Computed values

orthorhombic C$_{5}$H$_{6}$Br$_{2}$N$_{2}$ in No. 64; r²SCAN+rVV10; stiffness coefficient c$_{44}$: 10.7 GPa; stiffness coefficient c$_{55}$: 1.3 GPa; stiffness coefficient c$_{66}$: 0.5 GPa
monoclinic CoPdTe$_{4}$ in No. 12; r²SCAN+rVV10; stiffness coefficient c$_{11}$: 74.5 GPa; stiffness coefficient c$_{12}$: 32.5 GPa; stiffness coefficient c$_{13}$: 39.5 GPa; stiffness coefficient c$_{22}$: 129 GPa; stiffness coefficient c$_{23}$: 60.4 GPa; stiffness coefficient c$_{33}$: 92.9 GPa
monoclinic LiAuCl$_{4}$ in No. 15; DFT-r2SCAN; stiffness coefficient c$_{11}$: 18.1 GPa; stiffness coefficient c$_{12}$: 8.9 GPa; stiffness coefficient c$_{13}$: 4.2 GPa; stiffness coefficient c$_{22}$: 13.3 GPa; stiffness coefficient c$_{23}$: 9.3 GPa; stiffness coefficient c$_{33}$: 22.0 GPa
monoclinic BiZnVO$_{5}$ in No. 14; DFT-r2SCAN; stiffness coefficient c$_{44}$: 32.5 GPa; stiffness coefficient c$_{55}$: 43.0 GPa; stiffness coefficient c$_{66}$: 27.3 GPa; stiffness coefficient c$_{15}$: 5.6 GPa; stiffness coefficient c$_{25}$: -8.3 GPa; stiffness coefficient c$_{35}$: -12.7 GPa
Ba3Ga4O9 in P-1; DFT-r2SCAN; stiffness coefficient c$_{45}$: 0.2 GPa; stiffness coefficient c$_{46}$: -1.4 GPa; stiffness coefficient c$_{56}$: 7.3 GPa
Ta4Rh5Sb5 in I-4; DFT-r2SCAN; stiffness coefficient c$_{11}$: 231 GPa; stiffness coefficient c$_{12}$: 117 GPa; stiffness coefficient c$_{13}$: 124 GPa; stiffness coefficient c$_{33}$: 233 GPa; stiffness coefficient c$_{44}$: 72.9 GPa; stiffness coefficient c$_{66}$: 61.6 GPa
orthorhombic LaYPdAg in No. 38; DFT-r2SCAN; stiffness coefficient c$_{11}$: 95.2 GPa; stiffness coefficient c$_{12}$: 55.0 GPa; stiffness coefficient c$_{13}$: 61.6 GPa; stiffness coefficient c$_{22}$: 77.9 GPa; stiffness coefficient c$_{23}$: 54.7 GPa; stiffness coefficient c$_{33}$: 107 GPa
monoclinic C$_{7}$H$_{3}$N$_{2}$O$_{6}$Rb in No. 15; r²SCAN+rVV10 (remark: elastically unstable); stiffness coefficient c$_{46}$: -2.6 GPa
tetragonal C$_{8}$H$_{24}$FeN$_{2}$Se$_{10}$Sn$_{4}$ in No. 82; r²SCAN+rVV10; stiffness coefficient c$_{16}$: 0.7 GPa
LaAg2Zn in C2/c; DFT-r2SCAN (remark: elastically unstable); stiffness coefficient c$_{11}$: 108 GPa; stiffness coefficient c$_{12}$: 55.9 GPa; stiffness coefficient c$_{13}$: 50.0 GPa; stiffness coefficient c$_{22}$: 111 GPa; stiffness coefficient c$_{23}$: 52.4 GPa; stiffness coefficient c$_{33}$: 102 GPa
YZn4 in I4/mmm; DFT-r2SCAN; stiffness coefficient c$_{11}$: 119 GPa; stiffness coefficient c$_{12}$: 61.6 GPa; stiffness coefficient c$_{13}$: 73.9 GPa; stiffness coefficient c$_{33}$: 114 GPa; stiffness coefficient c$_{44}$: 45.9 GPa; stiffness coefficient c$_{66}$: 37.8 GPa
monoclinic LiSr$_{3}$IrO$_{6}$ in No. 15; DFT-r2SCAN; stiffness coefficient c$_{11}$: 164 GPa; stiffness coefficient c$_{12}$: 66.7 GPa; stiffness coefficient c$_{13}$: 72.0 GPa; stiffness coefficient c$_{22}$: 189 GPa; stiffness coefficient c$_{23}$: 74.9 GPa; stiffness coefficient c$_{33}$: 174 GPa
monoclinic AgAuTeSe$_{3}$ in No. 11; r²SCAN+rVV10; stiffness coefficient c$_{44}$: 16.2 GPa; stiffness coefficient c$_{55}$: 9.2 GPa; stiffness coefficient c$_{66}$: 28.1 GPa; stiffness coefficient c$_{15}$: 5.5 GPa; stiffness coefficient c$_{25}$: 5.8 GPa; stiffness coefficient c$_{35}$: 3.8 GPa
monoclinic La$_{3}$Ni$_{4}$In$_{2}$ in No. 12; DFT-r2SCAN; stiffness coefficient c$_{46}$: -0.3 GPa
FeIr2 in C2/m; DFT-r2SCAN; stiffness coefficient c$_{44}$: 185 GPa; stiffness coefficient c$_{55}$: 127 GPa; stiffness coefficient c$_{66}$: 193 GPa; stiffness coefficient c$_{15}$: 31.5 GPa; stiffness coefficient c$_{25}$: 9.2 GPa; stiffness coefficient c$_{35}$: -58.3 GPa
orthorhombic Rh$_{5}$Ir in No. 65; DFT-r2SCAN; stiffness coefficient c$_{11}$: 477 GPa; stiffness coefficient c$_{12}$: 209 GPa; stiffness coefficient c$_{13}$: 210 GPa; stiffness coefficient c$_{22}$: 474 GPa; stiffness coefficient c$_{23}$: 209 GPa; stiffness coefficient c$_{33}$: 475 GPa
tetragonal Mg$_{2}$HgZn$_{2}$Se$_{5}$ in No. 119; r²SCAN+rVV10; stiffness coefficient c$_{11}$: 90.4 GPa; stiffness coefficient c$_{12}$: 31.0 GPa; stiffness coefficient c$_{13}$: 49.7 GPa; stiffness coefficient c$_{33}$: 74.9 GPa; stiffness coefficient c$_{44}$: 26.9 GPa; stiffness coefficient c$_{66}$: 11.2 GPa
monoclinic Cu$_{2}$CdGeTeSe$_{3}$ in No. 8; r²SCAN+rVV10; stiffness coefficient c$_{46}$: -0.5 GPa
orthorhombic Ca$_{3}$Ag$_{2}$Sn$_{3}$ in No. 63; DFT-r2SCAN; stiffness coefficient c$_{11}$: 99.4 GPa; stiffness coefficient c$_{12}$: 29.2 GPa; stiffness coefficient c$_{13}$: 34.9 GPa; stiffness coefficient c$_{22}$: 82.3 GPa; stiffness coefficient c$_{23}$: 36.0 GPa; stiffness coefficient c$_{33}$: 80.1 GPa
Nb2NiS4 in Pnnm; DFT-r2SCAN; stiffness coefficient c$_{44}$: 60.0 GPa; stiffness coefficient c$_{55}$: 80.9 GPa; stiffness coefficient c$_{66}$: 64.1 GPa
triclinic C$_{10}$H$_{14}$CdN$_{8}$O$_{2}$ in No. 2; r²SCAN+rVV10; stiffness coefficient c$_{24}$: 1.3 GPa; stiffness coefficient c$_{25}$: -4.1 GPa; stiffness coefficient c$_{26}$: -6.6 GPa; stiffness coefficient c$_{34}$: 1.9 GPa; stiffness coefficient c$_{35}$: 3.5 GPa; stiffness coefficient c$_{36}$: 0.5 GPa
monoclinic Fe$_{2}$NbS$_{3}$ in No. 11; r²SCAN+rVV10; stiffness coefficient c$_{11}$: 42.5 GPa; stiffness coefficient c$_{12}$: 17.8 GPa; stiffness coefficient c$_{13}$: 32.0 GPa; stiffness coefficient c$_{22}$: 99.3 GPa; stiffness coefficient c$_{23}$: 25.7 GPa; stiffness coefficient c$_{33}$: 97.1 GPa
monoclinic MnAs$_{2}$Te$_{4}$ in No. 12; r²SCAN+rVV10; stiffness coefficient c$_{44}$: 3.8 GPa; stiffness coefficient c$_{55}$: 15.0 GPa; stiffness coefficient c$_{66}$: 32.5 GPa; stiffness coefficient c$_{15}$: -0.3 GPa; stiffness coefficient c$_{25}$: 2.4 GPa; stiffness coefficient c$_{35}$: 0.7 GPa
Hf3V8In in R3m; DFT-r2SCAN; stiffness coefficient c$_{11}$: 178 GPa; stiffness coefficient c$_{12}$: 78.9 GPa; stiffness coefficient c$_{13}$: 79.5 GPa; stiffness coefficient c$_{33}$: 174 GPa; stiffness coefficient c$_{44}$: 45.9 GPa; stiffness coefficient c$_{14}$: -3.8 GPa
HoNi4B in P6/mmm, no. 191; DFT-r2SCAN; stiffness coefficient c$_{11}$: 290 GPa; stiffness coefficient c$_{12}$: 109 GPa; stiffness coefficient c$_{13}$: 122 GPa; stiffness coefficient c$_{33}$: 328 GPa; stiffness coefficient c$_{44}$: 76.7 GPa
monoclinic FeCO$_{3}$ in No. 15; r²SCAN+U; stiffness coefficient c$_{44}$: 34.9 GPa; stiffness coefficient c$_{55}$: 28.6 GPa; stiffness coefficient c$_{66}$: -22.7 GPa; stiffness coefficient c$_{15}$: -9.9 GPa; stiffness coefficient c$_{25}$: -5.0 GPa; stiffness coefficient c$_{35}$: -3.9 GPa
triclinic NaNd(SO$_{4}$)$_{2}$ in No. 2; DFT-r2SCAN; stiffness coefficient c$_{11}$: 159 GPa; stiffness coefficient c$_{12}$: 39.7 GPa; stiffness coefficient c$_{13}$: 33.6 GPa; stiffness coefficient c$_{22}$: 131 GPa; stiffness coefficient c$_{23}$: 35.4 GPa; stiffness coefficient c$_{33}$: 113 GPa
C7H4AgBrO3 in P21/c; r²SCAN+rVV10; stiffness coefficient c$_{46}$: -1.4 GPa
hexagonal MgCuGa in No. 189; DFT-r2SCAN; stiffness coefficient c$_{11}$: 166 GPa; stiffness coefficient c$_{12}$: 46.4 GPa; stiffness coefficient c$_{13}$: 60.1 GPa; stiffness coefficient c$_{33}$: 95.1 GPa; stiffness coefficient c$_{44}$: 40.2 GPa
monoclinic V$_{2}$F$_{7}$ in No. 15; r²SCAN+U; stiffness coefficient c$_{44}$: 20.1 GPa; stiffness coefficient c$_{55}$: 37.6 GPa; stiffness coefficient c$_{66}$: 21.7 GPa; stiffness coefficient c$_{15}$: -4.2 GPa; stiffness coefficient c$_{25}$: 6.1 GPa; stiffness coefficient c$_{35}$: 2.3 GPa
orthorhombic BiCuHfS$_{4}$ in No. 74; DFT-r2SCAN; stiffness coefficient c$_{44}$: 37.7 GPa; stiffness coefficient c$_{55}$: 40.3 GPa; stiffness coefficient c$_{66}$: 25.4 GPa
triclinic Y$_{3}$CuO$_{6}$ in No. 2; DFT-r2SCAN; stiffness coefficient c$_{24}$: 5.9 GPa; stiffness coefficient c$_{25}$: -6.9 GPa; stiffness coefficient c$_{26}$: 8.1 GPa; stiffness coefficient c$_{34}$: -11.5 GPa; stiffness coefficient c$_{35}$: -25.7 GPa; stiffness coefficient c$_{36}$: 2.4 GPa